Computed values

r2SCAN shifted to the HSE06 gap predicts that copper hafnium sulfide (Cu4HfS4) (I-42m) has an onset of direct absorption at 1 per μm of 2.96 eV, a calculated onset above band gap of 0.04 eV, an onset of direct absorption at 10 per μm of 3.49 eV, a direct absorption at 589 nm of 0.00 per μm and an efficiency of an ideal solar cell 0.5 μm thick by direct absorption of 4.9 %.
r2SCAN shifted to the HSE06 gap gives ordered Rb0.4Li0.6F (Ibam) an onset of direct absorption at 1 per μm of 7.80 eV, a calculated onset above band gap of 0.21 eV, an onset of direct absorption at 10 per μm of 9.02 eV, a direct absorption at 589 nm of 0.00 per μm and an efficiency of an ideal solar cell 0.5 μm thick by direct absorption of 0.0 %.
r2SCAN shifted to the HSE06 gap predicts that RbSm(CO3)2 (C2/c) (remark: 4f levels left out) has an onset of direct absorption at 1 per μm of 6.84 eV, a calculated onset above band gap of 0.73 eV, an onset of direct absorption at 10 per μm of 7.52 eV, a direct absorption at 589 nm of 0.00 per μm and an efficiency of an ideal solar cell 0.5 μm thick by direct absorption of 0.0 %.
r2SCAN shifted to the HSE06 gap predicts that Cs2CO3 (Pnma) has an onset of direct absorption at 1 per μm of 6.15 eV, a calculated onset above band gap of 1.37 eV, an onset of direct absorption at 10 per μm of 7.24 eV, a direct absorption at 589 nm of 0.00 per μm and an efficiency of an ideal solar cell 0.5 μm thick by direct absorption of 0.0 %.
r2SCAN shifted to the HSE06 gap predicts that lithium calcium vanadium nitride (Li3CaVN3) (R-3) has an onset of direct absorption at 1 per μm of 3.66 eV, a calculated onset above band gap of 0.02 eV, an onset of direct absorption at 10 per μm of 3.71 eV, a direct absorption at 589 nm of 0.00 per μm and an efficiency of an ideal solar cell 0.5 μm thick by direct absorption of 0.7 %.
r2SCAN shifted to the HSE06 gap predicts that magnesium zinc oxide (Mg2ZnO3) (Cmc21) has an onset of direct absorption at 1 per μm of 4.34 eV, a calculated onset above band gap of 0.04 eV, an onset of direct absorption at 10 per μm of 4.94 eV, a direct absorption at 589 nm of 0.00 per μm and an efficiency of an ideal solar cell 0.5 μm thick by direct absorption of 0.0 %.
r2SCAN shifted to the HSE06 gap gives Ca2InO3F (P4/nmm) an onset of direct absorption at 1 per μm of 4.69 eV, a calculated onset above band gap of 1.05 eV, an onset of direct absorption at 10 per μm of 5.62 eV, a direct absorption at 589 nm of 0.00 per μm and an efficiency of an ideal solar cell 0.5 μm thick by direct absorption of 0.0 %.
r2SCAN+rVV10 shifted to the HSE06 gap gives LiScP2S6 (P-31c) an onset of direct absorption at 1 per μm of 3.23 eV, a calculated onset above band gap of 0.18 eV, an onset of direct absorption at 10 per μm of 3.69 eV, a direct absorption at 589 nm of 0.00 per μm and an efficiency of an ideal solar cell 0.5 μm thick by direct absorption of 2.4 %.